When Sr2NiIn2 [C2/m] is calculated with DFT (r2SCAN), the E_form is -0.37 eV per atom. We ran r2SCAN shifted to the HSE06 gap on YAl2CmO6 [Imm2] and found that its lowest photon energy with direct absorption coefficient α_dir ≥ 1 μm⁻¹ is 5.49 eV, its computed absorption onset energy minus bandgap is 0.44 eV, its lowest photon energy with direct absorption coefficient α_dir ≥ 10 μm⁻¹ is 6.49 eV, its direct absorption coefficient at 589 nm is 0.00 per μm and its ideal solar cell efficiency for a 0.5 μm thick absorber with direct absorption only is 0.0 %.